Calculations on Sm2O3 (space group P-3m1) with HISS yield a largest on-site spin moment of 4.898 Bohr magnetons. Calculations on the (100) face of Mg2C3 (space group C2/m, monoclinic) (4.7 Å thick) with N12-SX yield a calculated band-gap energy of 2.4 eV. Calculations on CoCu5Al4 (space group C2/m, monoclinic) with HSE yield an electronic density of states near the Fermi level (within about 0.2 eV) of 0.220 states/eV per atom, an electron spin polarization in an energy window around E_F of -5.09 % and a largest on-site spin moment of 1.893 Bohr magnetons. With GGA-PBEsol, we obtain for celestite (SrSO4) a formation energy per atom of -2.3 eV/atom. Experimentally, it has a formation enthalpy of -1453.1 kJ/mol, or -2.5101 eV/atom (298 K). With r²SCAN, we obtain for the (110) face of AgCu6 (space group Immm, orthorhombic) (8.4 Å thick) a workfunction of 4.7 eV. With WC, we obtain for Pt2AuTe3 (space group P-3m1, trigonal) an electronic density of states near the Fermi level (within about 0.4 eV) of 0.387 states/eV per atom. Calculations on a (100) film of Mg2Ag2In (about 8 Å thick (on the ordered crystal's own axes), with Hg for the outermost Ag) with SCAN+rVV10 yield a workfunction of 4.1 eV. Calculations on the (100) face of Hg2SeTe (space group P-4m2, tetragonal) (15.7 Å thick) with HSE yield a calculated band-gap energy of 0.6 eV. With r2SCAN+SOC, we obtain for the (010) face of WMo (space group Amm2, orthorhombic) (6.7 Å thick) a workfunction of 4.8 eV. With PET-OMAD-S (machine-learned potential), we obtain for TiNb3Mo2Al4 (space group P1, triclinic) a cell volume per atom of 16 Å^3/atom. With GGA-PBEsol, we obtain for SrAu2SnSe4 (space group I222) a m_h* (harmonic average over directions) of 0.445 m_0. With GGA-PBEsol, we obtain for the (10-10) surface of UHg2 (space group P6/mmm) (4.4 Å film) a workfunction of 4.4 eV. With r²SCAN, we obtain for B substituting for N in PdCu3N (space group Pm-3m) (1 in 7) an energy of substitution of 0.1 eV. Calculations on the neutral point defect Pt_{Al} (next to 6 Al, 4 Cu and 2 Pt) in Pt3Cu2Al3 (space group P4mm, tetragonal) (32 atoms per supercell, pure elements as reference) with optB88-vdW (remark: doubtful: it includes the strain energy of another functional's geometry) yield a defect formation enthalpy ΔH_f of -1.0 eV. Calculations on the (101) face of Rb2NiBr4Cl2 (space group I4/mmm, tetragonal) (11.6 Å thick) with PBEsol+DMFT yield a largest local d moment surviving at long times in the paramagnet of 0.026 Bohr magnetons and a largest instantaneous d-shell magnetic moment of 1.136 Bohr magnetons. Calculations on the point defect C_{O} (next to 1 Rh) in Ba3CaRh2O9 (space group P-3m1, trigonal) (substituted fraction x = 1/18) with r²SCAN yield a unit-cell edge length a of 5.861 Å, a c-axis length of 7.204 Å, an avg. dopant–NN distance of 1.641 Å and a ΔV_atom/V_atom of 2.373 %.